{"formula": "N incorporated in place of trivalent C (bonded to three Si) near the interface between SiO2 and basal-plane 4H-SiC", "case": "0.9 Å into the 4H-SiC from interface 2, the C face, (000-1), of 4H-SiC against SiO2", "xc": "hybrid DFT (HSE06)", "remark": "one site in one model; not checked against measurements", "passivation reaction energy (negative if exothermic) exchanging atoms with N2 molecules and graphite (Fermi level at mid-gap of 4H-SiC) [eV]": -3.18}
{"formula": "diffusion of N toward the bulk at the Al/Sc-terminated Al3Sc(111) surface", "case": "1.1 N atoms/nm², from its most stable site up to 2.15 Å deep to that 2.15 to 4.3 Å deep", "xc": "r2SCAN+rVV10 + harmonic transition-state theory on rescaled rev-vdW-DF2 geometries and vibrations", "remark": "not checked against measurements", "log10 k (k in s⁻¹) at 200 °C": -2.6, "log10 k (k in s⁻¹) at 300 °C": 0.1, "log10 k (k in s⁻¹) at 400 °C": 2.0}
{"formula": "the reaction C2H4* → 2 CH2* on Si-terminated MnP-type RhSi(011) (axes b < a < c)", "xc": "harmonic transition-state theory on optB88-vdW//rev-vdW-DF2", "remark": "the same calculation in rev-vdW-DF2 missed its lab check on barriers", "decadic logarithm of the forward rate coefficient in s⁻¹ at 200 °C": -5.1, "decadic logarithm of the forward rate coefficient in s⁻¹ at 300 °C": -1.9, "decadic logarithm of the forward rate coefficient in s⁻¹ at 400 °C": 0.4, "common logarithm of the rate constant of the back reaction in s⁻¹ per site, at 300 °C and unit coverages": 2.6, "log10 of the fraction of gas-phase collisions with the surface that lead to reaction at 300 °C": -10.0}
{"formula": "amorphous In-Ga-Zn oxide (In:Ga:Zn = 2:1:3)", "case": "O atom (bonded to 3 In and 1 Zn; 3.08 Å from the defect) at an O vacancy (charge +2; the missing O was bonded to 2 In and 2 Zn; nearest metals Zn at 2.5 Å, Zn at 2.5 Å, In at 2.5 Å, In at 3.0 Å and Zn at 3.1 Å)", "xc": "LAK on r2SCAN geometries", "remark": "such values missed their lab check; a learned potential made the glass", "C_Q(¹⁷O) [MHz]": 3.56}
{"formula": "the gas-phase reaction WO2Br2 + SiH4 → WO2HBr + SiH3Br", "xc": "PBE0-D3(BJ)", "modulus of the imaginary harmonic frequency of the transition structure [cm⁻¹]": 267, "transition-state Si-H bond length (bond being broken) [Å]": 1.697, "transition-state W-Br bond length (bond being broken) [Å]": 2.641, "W···H separation in the TS structure for the nascent bond [Å]": 1.805, "Br···Si separation in the TS structure for the nascent bond [Å]": 2.568}
{"formula": "Hf-doped ZnO (P63mc, 1.39% of Zn sites substituted, 5.9×10²⁰ cm⁻³)", "case": "periodic array of neutral dopants, at the undoped r2SCAN lattice, site symmetry 3m", "xc": "DFT (r2SCAN)", "remark": "not checked against measurements", "average distance from Hf to its nearest neighbors [Å]": 1.961, "shortest Hf nearest-neighbor distance [Å]": 1.960, "longest Hf nearest-neighbor bond length [Å]": 1.965, "displacement Δr of Hf relative to the host lattice site [Å]": 0.10, "⟨dNN⟩ of the replaced atom in the pure host [Å]": 1.973}
{"formula": "bare W(110) versus 4H-SiC(0001), with one H on each top Si atom", "case": "initial uptake of tetrakis(dimethylamido)hafnium after the inhibitor aniline (100 Pa; a full layer wherever it stays), precursor at 10 Pa", "xc": "transition-state theory on rev-vdW-DF2//r2SCAN+rVV10 (no better than guessing on published processes)", "remark": "this method missed its lab check on sticking probabilities; first steps on ideal surfaces, not a film's selectivity; this approach missed its lab check on selectivity; uptake on H-terminated SiC is rough; uptake on W(110) is rough", "log10 of the uptake rate on W(110) over that on H-terminated SiC (150 °C)": 8.9, "log10 of the uptake rate on W(110) over that on H-terminated SiC (250 °C)": 6.9, "log10 of the uptake rate on W(110) over that on H-terminated SiC (350 °C)": 5.6}
{"formula": "(2×1) phase of H-capped Si(001)", "case": "reaction GeH3(g) + H* → GeH4(g) (abstraction by a radical) at a surface Si atom, 2.36 nm² cell", "xc": "transition-state theory on RPBE//r2SCAN+rVV10", "remark": "r2SCAN+rVV10 missed its lab check on barriers; a barrierless path may exist", "decadic logarithm of the rate of passage over the barrier (s⁻¹ per empty site) starting from gas at 1 Torr and 400 °C": 2.1, "decadic logarithm of the rate of passage over the barrier (s⁻¹ per empty site) starting from gas at 1 Torr and 600 °C": 2.5, "decadic logarithm of the rate of passage over the barrier (s⁻¹ per empty site) starting from gas at 1 Torr and 800 °C": 2.8, "decadic logarithm of the rate of passage over the barrier (s⁻¹ per empty site) starting from gas at 1 Torr and 1000 °C": 3.0}
{"formula": "B33 HfPt", "sg": "Cmcm", "case": "r2SCAN structure, axes a < c < b", "xc": "r2SCAN + Boltzmann transport with a constant mean free path", "remark": "this method missed its lab check; the lattice has imaginary phonons at 295 K in one or more functionals", "apparent Hall density at T = 295 K based on the magnitude of the average RH [×10²² cm⁻³]": 4.56, "μH/λ at 295 K (mean free path λ in nm) [cm²/(V s)]": 0.795}
{"formula": "bare Mo(110)", "case": "surface Mo atom (bonded to 10 Mo, and to O and N of the adsorbate; level with the adsorbate-free surface's top heavy atom) beside intact adsorbed NO, coverage 0.89 per nm²", "xc": "r2SCAN ΔSCF on r2SCAN+rVV10 geometries", "BE(Mo 3d5/2) relative to the Fermi edge with single-line experimental calibration [eV]": 228.05, "Mo 3d5/2 binding energy shift relative to the substrate peak [eV]": 0.15, "Mo 3d5/2 CLS in the initial-state approximation, relative to the substrate peak [eV]": 0.27, "core-hole screening contribution to the Mo 3d5/2 BE shift relative to the substrate signal [eV]": -0.12}
{"formula": "the reaction AlH(CH3)I* → AlH(CH3)* + I* on Al-terminated Al3Ta(110)", "xc": "rev-vdW-DF2", "breaking Al-I bond distance at the TS [Å]": 3.25, "absolute value of the transition-state imaginary frequency, frozen slab [cm⁻¹]": 28, "Bader charge on the adsorbate in the transition state (net) [e]": -0.93, "ZPE difference between transition state and initial state [eV]": 0.00}
{"formula": "cubic RuSi", "sg": "Pm-3m", "case": "freestanding 0.47-nm-diameter nanowire oriented along the [100] direction, 4 atoms per repeat, as Ru2Si2", "xc": "DFT (r2SCAN)", "N(EF) [states/(eV atom)]": 0.691}
{"formula": "a-HfO2 with an OH site density of 6.7 sites/nm²", "case": "reaction [C2H3O2]* + HfCp2Cl2 → Cl* + [C2H3O2]Hf(C5H5)2Cl* (HfCp2Cl2 = dichlorobis(cyclopentadienyl)hafnium) at a full inhibitor layer of acetic acid (bound by AcOH + OH* → C2H3O2* + H2O; 6.7 per nm²), less one molecule per cell,, 1.19 nm² cell, gas at 10 Pa", "xc": "transition-state theory on rev-vdW-DF2//r2SCAN+rVV10", "remark": "not checked against measurements; an unconfirmed saddle; one patch of a glass that a learned potential made; with estimated vibrations", "lg(k/s⁻¹) for the reaction starting from the adsorbed state, 250 °C": 0.3}
{"formula": "zinc-blende GaP", "case": "point defect V_P, charge -1, atom: P with 4 Ga at 2.35 to 2.38 Å, 3.9 Å from the defect", "xc": "PBEsol ΔSCF on r2SCAN geometries", "remark": "such values missed their lab check, which had only other elements", "ΔBE(P 2p) vs. defect-free bulk [eV]": -0.43}
{"formula": "amorphous InGaZnO4 of low density (5.24 g/cm³)", "case": "O atom (neighbours Ga at 1.90 Å (which has 4 O), Ga at 1.93 Å (5 O), In at 2.06 Å (4 O); 2.32 Å from the defect) at an O vacancy (charge +2; the missing O was bonded to 1 In, 1 Ga and 1 Zn; nearest metals Ga at 2.1 Å, In at 2.4 Å, Zn at 2.4 Å, Zn at 2.8 Å and In at 3.2 Å)", "xc": "DFT (r2SCAN)", "remark": "such values missed their lab check; a learned potential made the glass", "C_Q(¹⁷O) [MHz]": 6.27, "electric field gradient asymmetry parameter": 0.05}
{"formula": "NH2/NH-terminated amorphous Si3N4 (4.3 NH2/nm², 4.3 NH/nm²)", "case": "reaction [C2H2N3]* + Mo(CO)6 → [C2H2N3]Mo(CO)5* + CO at a full inhibitor layer of 1,2,4-triazole (bound by triazole + NH2* → C2H2N3* + NH3; 3.4 per nm²), less one molecule per cell,, 1.16 nm² cell, gas at 10 Pa", "xc": "transition-state theory on ωB97M-V//r2SCAN+rVV10", "remark": "not checked against measurements; its edge-sharing tetrahedra may be unusually reactive; one patch of a glass that a learned potential made; the slab has a lower form; with estimated vibrations", "lg(r_net / s⁻¹) per site, competing pathways excluded, T = 150 °C": -6.2, "lg(r_net / s⁻¹) per site, competing pathways excluded, T = 250 °C": -4.9, "lg(r_net / s⁻¹) per site, competing pathways excluded, T = 350 °C": -4.1}